DFT results

| Crystal | Symmetry | Case | Theory | Result |
|---|---|---|---|---|
| MgHfPtZn | F-43m | pressure: 10 GPa | PBEsol | lowest zone-center optical phonon frequency (negative if imaginary) 116.4 cm-1 |
| WSe3 | P21/c | - | PBEsol | formation enthalpy -0.13 eV per atom |